Simulation summary

| Crystal | Symmetry | lab value | Functional | Result |
|---|---|---|---|---|
| HgCdO2 | C2/m | - | r²SCAN | density ρ 8.84 g/cc; energy relative to competing phases -23 meV per atom; atomization energy per atom 2.66 eV atom⁻¹ |
| half-Heusler RhHfSb | - | - | rev-vdW-DF2 | density ρ 10.89 g/cc; energy relative to competing phases -239 meV per atom |
| MnBaO2 | C2/c, No. 15 | - | r²SCAN+U | density ρ 5.41 g/cc; energy relative to competing phases 44 meV per atom |
| ScCr2ZrF12 | P1 | - | r²SCAN+U | density ρ 3.38 g/cc; energy relative to competing phases 43 meV per atom |
| Li2SrSnS4 | I-42m | density = 3.296 g/cm³ (tetragonal, calculated from X-ray cell) | r²SCAN+rVV10 | density ρ 3.28 g/cc; energy relative to competing phases -15 meV per atom; atomization energy per atom 4.06 eV atom⁻¹ |
| Ni11P2 | C2/m | - | GGA-PBE | density ρ 8.23 g/cc; energy relative to competing phases 33 meV per atom; atomization energy per atom 4.80 eV atom⁻¹; density of states at the Fermi level 0.93 per eV per atom |
| C2H11P2O2N | Cm, No. 8 | - | r²SCAN+D4 | density ρ 1.27 g/cc; energy relative to competing phases 187 meV per atom |
| TlRbBr2 | Amm2, No. 38 | - | r²SCAN+rVV10 | density ρ 5.38 g/cc; atomization energy per atom 2.99 eV atom⁻¹ |
| SmO2H2Br | P21/m, No. 11 | - | vdW-DF-cx | density ρ 5.73 g/cc; energy relative to competing phases -41 meV per atom |
| ScZnKTe3 | Cmcm, No. 63 | - | r²SCAN | density ρ 4.69 g/cc; energy relative to competing phases 9 meV per atom; atomization energy per atom 3.36 eV atom⁻¹ |
| PdCuK2Cl5 | P4/mmm, No. 123 | - | r²SCAN | density ρ 3.18 g/cc; atomization energy per atom 3.17 eV atom⁻¹ |
| TiMnI5 | Ama2, No. 40 | - | r²SCAN+U | density ρ 3.79 g/cc; energy relative to competing phases 31 meV per atom |
| Fe4BP | Pmc21, No. 26 | - | r²SCAN | density ρ 7.19 g/cc; atomization energy per atom 4.92 eV atom⁻¹; density of states at the Fermi level 0.495 per eV per atom |
| RuTiFeO6 | Cmmm, No. 65 | - | r²SCAN+U | density ρ 5.28 g/cc; energy relative to competing phases 13 meV per atom |
| AlInTe3 | Cc, No. 9 | - | r²SCAN+rVV10 | density ρ 5.14 g/cc; energy relative to competing phases -1 meV per atom; atomization energy per atom 3.25 eV atom⁻¹ |
| KYCdO3 | Cmcm | - | r²SCAN+rVV10 | density ρ 4.37 g/cc; atomization energy per atom 4.80 eV atom⁻¹ |
| PdAuPb | Pnma | - | r²SCAN | density ρ 14.12 g/cc; atomization energy per atom 3.62 eV atom⁻¹; density of states at the Fermi level 0.31 per eV per atom |
| InCuNi3Mn | R3m, No. 160 | - | r²SCAN | density ρ 8.76 g/cc; energy relative to competing phases 92 meV per atom; atomization energy per atom 4.01 eV atom⁻¹; density of states at the Fermi level 0.70 per eV per atom |
| MnSnO4 | P2/c | - | r²SCAN+U | density ρ 6.28 g/cc; energy relative to competing phases 42 meV per atom |
| NbOsLi2O6 | Pnn2, No. 34 | - | r²SCAN | density ρ 6.03 g/cc; energy relative to competing phases 51 meV per atom; atomization energy per atom 5.58 eV atom⁻¹ |
| SbCl3 | Pnma, No. 62 | density = 3.14 g/cm³ (288 to 298 K) | r²SCAN+D4 | density ρ 3.24 g/cc; energy relative to competing phases -285 meV per atom |
| Pd3Np | Pm-3m, No. 221 | - | GGA-PBE | density ρ 12.91 g/cc; energy relative to competing phases -166 meV per atom; atomization energy per atom 4.55 eV atom⁻¹; density of states at the Fermi level 1.12 per eV per atom |
| TlZnScTe3 | R3m | - | r²SCAN+rVV10 | density ρ 6.36 g/cc; energy relative to competing phases 24 meV per atom; atomization energy per atom 3.50 eV atom⁻¹ |
| LaPBr | C2/m, No. 12 | - | r²SCAN+rVV10 | density ρ 4.75 g/cc; energy relative to competing phases 116 meV per atom; atomization energy per atom 4.83 eV atom⁻¹ |
| huntite-type LaFe3B4O12 | - | - | r²SCAN+U | density ρ 4.36 g/cc; energy relative to competing phases 13 meV per atom |
| alpha-CoI2 | P-3m1 | density = 5.68 g/cm³ (α) | r²SCAN+U+rVV10 | density ρ 5.53 g/cc; energy relative to competing phases -204 meV per atom |
| CsRbScF5 | Pmmm | - | r²SCAN | density ρ 3.44 g/cc; atomization energy per atom 4.90 eV atom⁻¹ |
| Pt2Ba | Fd-3m, No. 227 | - | r²SCAN | density ρ 13.74 g/cc; atomization energy per atom 5.33 eV atom⁻¹; density of states at the Fermi level 0.46 per eV per atom |
| NaErS2 | R-3m | - | r²SCAN | density ρ 4.80 g/cc; energy relative to competing phases -171 meV per atom |
| RuFeBa2O6 | R-3m, No. 166 | - | r²SCAN+U | density ρ 6.43 g/cc |
| α-Bi2O3 | P21/c, No. 14 | density = 9.371 g/cm³ (α (bismite), 298 K, X-ray density), cohesive energy = 1735.6 kJ/mol (298.15 K, enthalpy of atomisation at 298 K) | r²SCAN | density ρ 9.27 g/cc; energy relative to competing phases -51 meV per atom; atomization energy per atom 3.90 eV atom⁻¹ |
| LiRbO | Pnma, No. 62 | - | r²SCAN+rVV10 | density ρ 3.64 g/cc; energy relative to competing phases 6 meV per atom; atomization energy per atom 3.33 eV atom⁻¹ |